| Formula | Space group | Functional | N(E) within ~0.4 eV of EF [states/eV per atom] | Largest single-site spin moment (m_max) [Bohr magnetons] | Highest atom-resolved orbital moment mL in absolute value [Bohr magnetons] |
|---|---|---|---|---|---|
| NiVSb | P63/mmc | PBEsol+SOC | 0.980 | 0.917 | 0.019 |